Simulation summary

Q: What does r2SCAN + transition-state theory give for interstitial H in amorphous In-Ga oxide (In:Ga = 3:1) (180-atom sample no. 6) (remark: a learned potential made the glass; the activation energy is too high, to judge by measurements)?
A: The Arrhenius Ea of defect diffusivity D, charge +1, 100–400 °C is 1.01 eV and the log10 of the diffusion pre-exponential factor D0 in cm²/s, charge state +1, 100 to 400 °C is -2.4.

Task: estimate the HISS + transition-state theory with r2SCAN prefactors result for interstitial H in amorphous In-Ga-Zn oxide (In:Ga:Zn = 2:1:1) (171-atom sample no. 2) (remark: a learned potential made the glass; the activation energy is too high, to judge by measurements).
Answer: Arrhenius Ea of defect diffusivity D, charge +1, 100–400 °C 1.15 eV and log10 of the diffusion pre-exponential factor D0 in cm²/s, charge state +1, 100 to 400 °C -1.9

Q: What does HSE06 + transition-state theory with r2SCAN prefactors give for H interstitial in amorphous Ga2O3 (180-atom sample no. 5) (remark: a learned potential made the glass; the activation energy is too high, to judge by measurements)?
A: The Arrhenius Ea of defect diffusivity D, charge +1, 100–400 °C is 1.38 eV and the log10 of the diffusion pre-exponential factor D0 in cm²/s, charge state +1, 100 to 400 °C is -1.3.

Task: estimate the DD-PBE0 + transition-state theory with r2SCAN prefactors result for V_O in amorphous In-Ga-O (In:Ga = 2:1 at. ratio) (mean over samples) (remark: a learned potential made the glass; not checked against measurements).
Answer: Arrhenius Ea of defect diffusivity D, charge +2, 100–400 °C 1.33 eV

Q: What does HISS + transition-state theory with r2SCAN prefactors give for H interstitial in an amorphous Ga-Zn mixed oxide (Ga:Zn = 5:1 by moles of metal) (174-atom sample no. 4) (remark: a learned potential made the glass; the activation energy is too high, to judge by measurements)?
A: The Arrhenius Ea of defect diffusivity D, charge +1, 100–400 °C is 1.66 eV and the log10 of the diffusion pre-exponential factor D0 in cm²/s, charge state +1, 100 to 400 °C is -0.8.

Task: estimate the HSE06 (relaxed in HSE06) + transition-state theory with r2SCAN prefactors result for interstitial H in amorphous In-Ga-Zn oxide (In:Ga:Zn = 2:1:3) (162-atom sample no. 5) (remark: a learned potential made the glass; the activation energy is too high, to judge by measurements).
Answer: Arrhenius Ea of defect diffusivity D, charge +1, 100–400 °C 1.53 eV and log10 of the diffusion pre-exponential factor D0 in cm²/s, charge state +1, 100 to 400 °C -0.9

Task: estimate the HSE06 (relaxed in HSE06) + transition-state theory with r2SCAN prefactors result for H_i in a melt-quenched a-InGaZnO4 model, dT/dt = -3 K/ps during the quench (168-atom sample no. 7) (remark: a learned potential made the glass; the activation energy is too high, to judge by measurements).
Answer: Arrhenius Ea of defect diffusivity D, charge +1, 100–400 °C 0.99 eV and log10 of the diffusion pre-exponential factor D0 in cm²/s, charge state +1, 100 to 400 °C -1.5

Q: What does HISS + transition-state theory with r2SCAN prefactors give for interstitial H in amorphous Ga-Zn oxide (Ga:Zn = 1:2) (156-atom sample no. 3) (remark: a learned potential made the glass; the activation energy is too high, to judge by measurements)?
A: The Arrhenius Ea of defect diffusivity D, charge +1, 100–400 °C is 1.71 eV and the log10 of the diffusion pre-exponential factor D0 in cm²/s, charge state +1, 100 to 400 °C is 0.0.

Task: estimate the HSE06 (relaxed in HSE06) + transition-state theory with r2SCAN prefactors result for V_O in amorphous In-Ga-O (In:Ga = 1:5 at. ratio) (180-atom sample no. 4) (remark: a learned potential made the glass; not checked against measurements; corrected for the glass's own relaxation).
Answer: Arrhenius Ea of defect diffusivity D, charge +2, 100–400 °C 1.22 eV and log10 of the diffusion pre-exponential factor D0 in cm²/s, charge state +2, 100 to 400 °C -0.8

Q: What does HSE06 + transition-state theory with r2SCAN prefactors give for hydrogen interstitial defect in amorphous In-Ga-Zn oxide of metal composition In:Ga:Zn = 1:3:6 (154-atom sample no. 3) (remark: a learned potential made the glass; the activation energy is too high, to judge by measurements)?
A: The Arrhenius Ea of defect diffusivity D, charge +1, 100–400 °C is 1.12 eV and the log10 of the diffusion pre-exponential factor D0 in cm²/s, charge state +1, 100 to 400 °C is -2.1.

Q: What does HSE06 (relaxed in HSE06) + transition-state theory with r2SCAN prefactors give for V_O in amorphous In-Zn-O (In:Zn = 1:3 at. ratio) (mean over samples) (remark: a learned potential made the glass; not checked against measurements)?
A: The Arrhenius Ea of defect diffusivity D, charge +2, 100–400 °C is 1.27 eV.

Q: What does HISS + transition-state theory with r2SCAN prefactors give for interstitial H in amorphous In-Ga-Zn oxide (In:Ga:Zn = 1:2:1) (171-atom sample no. 1) (remark: a learned potential made the glass; the activation energy is too high, to judge by measurements)?
A: The Arrhenius Ea of defect diffusivity D, charge +1, 100–400 °C is 1.30 eV and the log10 of the diffusion pre-exponential factor D0 in cm²/s, charge state +1, 100 to 400 °C is -1.8.

Q: What does HSE06 (relaxed in HSE06) + transition-state theory with r2SCAN prefactors give for V_O in amorphous In-Ga-O (In:Ga = 1:2 at. ratio) (180-atom sample no. 8) (remark: a learned potential made the glass; not checked against measurements; corrected for the glass's own relaxation; a lower path may be missing)?
A: The Arrhenius Ea of defect diffusivity D, charge +2, 100–400 °C is 2.08 eV and the log10 of the diffusion pre-exponential factor D0 in cm²/s, charge state +2, 100 to 400 °C is 0.1.

Task: estimate the HSE06 (relaxed in HSE06) + transition-state theory with r2SCAN prefactors result for O-vacancy defect in a-In-Ga-Zn-O of metal composition In:Ga:Zn = 3:2:1 (atomic) (174-atom sample no. 7) (remark: a learned potential made the glass; not checked against measurements).
Answer: Arrhenius Ea of defect diffusivity D, charge +2, 100–400 °C 1.06 eV and log10 of the diffusion pre-exponential factor D0 in cm²/s, charge state +2, 100 to 400 °C -1.8

Q: What does HSE06 + transition-state theory with r2SCAN prefactors give for O-vacancy defect in a-In-Ga-Zn-O of metal composition In:Ga:Zn = 4:1:1 (atomic) (174-atom sample no. 7) (remark: a learned potential made the glass; not checked against measurements)?
A: The Arrhenius Ea of defect diffusivity D, charge +2, 100–400 °C is 1.40 eV and the log10 of the diffusion pre-exponential factor D0 in cm²/s, charge state +2, 100 to 400 °C is -2.2.

Q: What does DD-PBE0 + transition-state theory with r2SCAN prefactors give for V_O in amorphous In-Ga-O (In:Ga = 1:1 at. ratio) (180-atom sample no. 8) (remark: a learned potential made the glass; not checked against measurements)?
A: The Arrhenius Ea of defect diffusivity D, charge +2, 100–400 °C is 1.72 eV and the log10 of the diffusion pre-exponential factor D0 in cm²/s, charge state +2, 100 to 400 °C is -0.9.

Q: What does HSE06 + transition-state theory with r2SCAN prefactors give for O-vacancy defect in a-In-Ga-Zn-O of metal composition In:Ga:Zn = 1:1:2 (atomic) (162-atom sample no. 2) (remark: a learned potential made the glass; not checked against measurements)?
A: The Arrhenius Ea of defect diffusivity D, charge +2, 100–400 °C is 1.39 eV and the log10 of the diffusion pre-exponential factor D0 in cm²/s, charge state +2, 100 to 400 °C is -1.0.

Task: estimate the r2SCAN + transition-state theory result for an O vacancy in amorphous Ga-Zn oxide (Ga:Zn = 2:1) (168-atom sample no. 3) (remark: a learned potential made the glass; not checked against measurements).
Answer: Arrhenius Ea of defect diffusivity D, charge +2, 100–400 °C 1.77 eV and log10 of the diffusion pre-exponential factor D0 in cm²/s, charge state +2, 100 to 400 °C -0.5

Task: estimate the HISS + transition-state theory with r2SCAN prefactors result for V_O in amorphous Ga-Zn-O (Ga:Zn = 1:5 at. ratio) (mean over samples) (remark: a learned potential made the glass; not checked against measurements).
Answer: Arrhenius Ea of defect diffusivity D, charge +2, 100–400 °C 1.62 eV

Task: estimate the HSE06 + transition-state theory with r2SCAN prefactors result for interstitial H in amorphous In-Ga-Zn oxide (In:Ga:Zn = 5:1:3) (mean over samples) (remark: a learned potential made the glass; the activation energy is too high, to judge by measurements).
Answer: Arrhenius Ea of defect diffusivity D, charge +1, 100–400 °C 1.39 eV

Task: estimate the HSE06 (relaxed in HSE06) + transition-state theory with r2SCAN prefactors result for O-vacancy defect in a-In-Ga-Zn-O of metal composition In:Ga:Zn = 1:3:2 (atomic) (168-atom sample no. 4) (remark: a learned potential made the glass; not checked against measurements; corrected for the glass's own relaxation).
Answer: Arrhenius Ea of defect diffusivity D, charge +2, 100–400 °C 1.51 eV and log10 of the diffusion pre-exponential factor D0 in cm²/s, charge state +2, 100 to 400 °C -0.9

Q: What does DD-PBE0 + transition-state theory with r2SCAN prefactors give for O-vacancy defect in a-In-Ga-Zn-O of metal composition In:Ga:Zn = 10:1:1 (atomic) (177-atom sample no. 2) (remark: a learned potential made the glass; not checked against measurements; the highest saddle's energy is only estimated)?
A: The Arrhenius Ea of defect diffusivity D, charge +2, 100–400 °C is 1.34 eV and the log10 of the diffusion pre-exponential factor D0 in cm²/s, charge state +2, 100 to 400 °C is -1.8.

Q: What does HISS + transition-state theory with r2SCAN prefactors give for hydrogen interstitial defect in amorphous In-Ga-Zn oxide of metal composition In:Ga:Zn = 5:1:6 (162-atom sample no. 7) (remark: a learned potential made the glass; the activation energy is too high, to judge by measurements)?
A: The Arrhenius Ea of defect diffusivity D, charge +1, 100–400 °C is 1.36 eV and the log10 of the diffusion pre-exponential factor D0 in cm²/s, charge state +1, 100 to 400 °C is -0.7.

Task: estimate the HSE06 (relaxed in HSE06) + transition-state theory with r2SCAN prefactors result for hydrogen interstitial defect in amorphous In-Ga-Zn oxide of metal composition In:Ga:Zn = 2:1:2 (161-atom sample no. 2) (remark: a learned potential made the glass; the activation energy is too high, to judge by measurements).
Answer: Arrhenius Ea of defect diffusivity D, charge +1, 100–400 °C 1.52 eV and log10 of the diffusion pre-exponential factor D0 in cm²/s, charge state +1, 100 to 400 °C -0.7

Task: estimate the HISS + transition-state theory with r2SCAN prefactors result for hydrogen interstitial defect in amorphous In-Ga-Zn oxide of metal composition In:Ga:Zn = 1:4:1 (174-atom sample no. 7) (remark: a learned potential made the glass; the activation energy is too high, to judge by measurements).
Answer: Arrhenius Ea of defect diffusivity D, charge +1, 100–400 °C 1.40 eV and log10 of the diffusion pre-exponential factor D0 in cm²/s, charge state +1, 100 to 400 °C -1.9

Q: What does HSE06 + transition-state theory with r2SCAN prefactors give for an O vacancy in amorphous In-Ga-Zn oxide (In:Ga:Zn = 1:1:4) (156-atom sample no. 6) (remark: a learned potential made the glass; not checked against measurements; corrected for the glass's own relaxation)?
A: The Arrhenius Ea of defect diffusivity D, charge +2, 100–400 °C is 1.72 eV and the log10 of the diffusion pre-exponential factor D0 in cm²/s, charge state +2, 100 to 400 °C is -1.6.

Q: What does DD-PBE0 + transition-state theory with r2SCAN prefactors give for hydrogen interstitial defect in amorphous In-Ga-Zn oxide of metal composition In:Ga:Zn = 3:1:2 (168-atom sample no. 1) (remark: a learned potential made the glass; the activation energy is too high, to judge by measurements)?
A: The Arrhenius Ea of defect diffusivity D, charge +1, 100–400 °C is 0.91 eV and the log10 of the diffusion pre-exponential factor D0 in cm²/s, charge state +1, 100 to 400 °C is -2.7.

Task: estimate the HSE06 + transition-state theory with r2SCAN prefactors result for interstitial H in amorphous In-Zn oxide (In:Zn = 5:1) (mean over samples) (remark: a learned potential made the glass; the activation energy is too high, to judge by measurements).
Answer: Arrhenius Ea of defect diffusivity D, charge +1, 100–400 °C 1.17 eV

Task: estimate the HSE06 + transition-state theory with r2SCAN prefactors result for hydrogen interstitial defect in amorphous In-Sn-Zn oxide of metal composition In:Sn:Zn = 3:1:2 (145-atom sample no. 1) (remark: a learned potential made the glass; the activation energy is too high, to judge by measurements).
Answer: Arrhenius Ea of defect diffusivity D, charge +1, 100–400 °C 1.14 eV and log10 of the diffusion pre-exponential factor D0 in cm²/s, charge state +1, 100 to 400 °C -2.3

Task: estimate the r2SCAN + transition-state theory result for V_O in amorphous In-Zn-O (In:Zn = 1:5 at. ratio) (150-atom sample no. 2) (remark: a learned potential made the glass; not checked against measurements; a lower path may be missing).
Answer: Arrhenius Ea of defect diffusivity D, charge +2, 100–400 °C 1.69 eV and log10 of the diffusion pre-exponential factor D0 in cm²/s, charge state +2, 100 to 400 °C -0.4

Q: What does HSE06 + transition-state theory with r2SCAN prefactors give for O-vacancy defect in a-In-Ga-Zn-O of metal composition In:Ga:Zn = 2:3:1 (atomic) (mean over samples) (remark: a learned potential made the glass; not checked against measurements)?
A: The Arrhenius Ea of defect diffusivity D, charge +2, 100–400 °C is 1.52 eV.

Task: estimate the HSE06 + transition-state theory with r2SCAN prefactors result for V_O in a-In2O3 (180-atom sample no. 5) (remark: a learned potential made the glass; not checked against measurements).
Answer: Arrhenius Ea of defect diffusivity D, charge +2, 100–400 °C 1.14 eV and log10 of the diffusion pre-exponential factor D0 in cm²/s, charge state +2, 100 to 400 °C -1.7